LAK on r2SCAN geometries predicts that an O atom (bonded to 1 In, 1 Ga and 2 Zn; 3.21 Å from the defect) at an O vacancy (charge 0; the missing O was bonded to 2 Ga and 2 Zn; nearest metals Ga at 1.4 Å, Zn at 1.6 Å, Zn at 2.3 Å, Ga at 2.4 Å and Zn at 3.5 Å) in a-InGaZnO4 (remark: such values missed their lab check; a learned potential made the glass) has a C_Q (e²qQ/h) of ¹⁷O of -2.49 MHz.